Calculated properties

Crystal  Symmetry  System  Theory  Remark  Result
bixbyite indium oxide  -  Hf–N defect pair (HfIn–NO), charge 0, C1 symmetry, local vibrational mode: the only one  DFT-r2SCAN  its lab check passed, but had no case like this  wave number within the harmonic approximation 718 1/cm; ν̃_harm (¹⁴N → ¹⁵N at the defect's N) 702 1/cm
Si(100)-(2×1) with 0.5 ML NH2 and 0.5 ML H (one of each on every dimer, NH2 all on one side of the row)  -  band of the scissor of NH2 bonded to Si (2 modes per cell) at the reacting site before the step N-H* + Hf(NEtMe)4 → N-Hf(NEtMe)3* + HNEtMe, 1.2 nm² cell  r2SCAN+rVV10  -  intensity-weighted ⟨ν̃_harm⟩ 1569 1/cm; harmonic frequency with H replaced by D 1164 1/cm
(101)-oriented alpha-cristobalite SiO2 with 4.9 Q3 Si-OH surface sites per nm²  -  gain peak (mostly the scissor of CH2 bonded to C and O) in the infrared difference spectrum (after less before, reacting groups only, field normal to the surface, 20 cm-1 line width) of the step O-H* + Hf(OEt)4 → O-Hf(OEt)3* + EtOH, 1.6 nm² cell  r2SCAN+rVV10  such values missed their lab check in r2SCAN+rVV10; the product may have lower forms  wave number (harmonic) 1503 1/cm
bare InAs(110) surface  -  band of the symmetric Mo-O stretch of O bonded to In and Mo (one mode per cell) at the reacting site after the step MoO2Cl2 → MoO2Cl* + Cl*, 1.6 nm² cell  rev-vdW-DF2  the product may have lower forms  wave number (harmonic) 874 1/cm
W(110) with no preadsorbed species  -  band of the skeletal bend at C bonded to two C, N and two W (mixed with the skeletal bend at CH bonded to two C and two W; skeletal bend at CH bonded to two C and W; the highest in wavenumber of 3 such; one mode per cell) at the reacting site after the step aniline → NHPh* + H* (aniline dissociates at a bond to H), 1.1 nm² cell  r2SCAN+rVV10  such values missed their lab check in r2SCAN+rVV10; the product may have lower forms  wave number (harmonic) 505 1/cm
hydroxylated α-Al2O3(0001) surface with 15.3 bridging OH groups per nm²  -  band of the rock of CH3 bonded to N (mixed with the antisymmetric deformation of CH3 bonded to N; the highest in wavenumber of 3 such; one mode per cell) at the reacting site before the step O-H* + O-SiMe2(NMe2)* → (O)2SiMe2* + HNMe2 (earlier: SiMe2(NMe2)2 binds at O-H and loses NMe2 as HNMe2), 1.4 nm² cell  rev-vdW-DF2  such values missed their lab check in r2SCAN+rVV10  wave number (harmonic) 1253 1/cm
rutile SnO2  P42/mnm  F on O's site next to N on O's site, charge 0, C2v symmetry, local vibrational mode: the 2nd highest of 3  HSE06 at r2SCAN's lattice  its lab check passed, but had no case like this; may lie within the host's longitudinal optical band  wave number within the harmonic approximation 798 1/cm
Mo(110) with no preadsorbed species  -  band of the C-H stretch of CH3 bonded to C (the higher in wavenumber of 2 such; one mode per cell) at the reacting site after the step ZnEt2 → ZnEt* + Et*, 1.1 nm² cell  rev-vdW-DF2  such values missed their lab check in r2SCAN+rVV10; the product may have lower forms  wave number (harmonic) 2963 1/cm
β-Si3N4(0001) with 6.0 OH and 6.0 NH per nm²  -  gain peak (mostly the symmetric C-H stretch of CH3 bonded to N) in the infrared difference spectrum (after less before, reacting groups only, field normal to the surface, 20 cm-1 line width) of the step O-H* + Hf(NMe2)4 → O-Hf(NMe2)3* + HNMe2, 1.5 nm² cell  r2SCAN+rVV10  such values missed their lab check in r2SCAN+rVV10; the product may have lower forms  wave number (harmonic) 2957 1/cm
dimerized 2×1 (100) surface of Si0.5Ge0.5 with one hydrogen atom chemisorbed on each dimer atom  -  gain peak (mostly the antisymmetric deformation of CH3 bonded to N) in the infrared difference spectrum (after less before, reacting groups only, field normal to the surface, 20 cm-1 line width) of the step Si-H* + Hf(NEtMe)4 → Si-Hf(NEtMe)3* + HNEtMe, 1.2 nm² cell  r2SCAN+rVV10  one random arrangement of the alloy; the product may have lower forms  wave number (harmonic) 1497 1/cm
Ru(0001) with no preadsorbed species  -  gain peak (mostly the C-H stretch of CH3 bonded to N; the highest in wavenumber of 4 such) in the infrared difference spectrum (after less before, reacting groups only, field normal to the surface, 20 cm-1 line width) of the step Ta(NMe2)5 → Ta(NMe2)4* + NMe2*, 1.0 nm² cell  r2SCAN+rVV10  such values missed their lab check in r2SCAN+rVV10; the product may have lower forms  wave number (harmonic) 3106 1/cm
wurtzite AlN  P63mc  B on Al's site next to O on N's site, charge -1, C1 but nearly Cs symmetry, local vibrational mode: the only one, in a phonon gap  RPBE at r2SCAN's lattice  its lab check passed, but had no case like this  wave number within the harmonic approximation 607 1/cm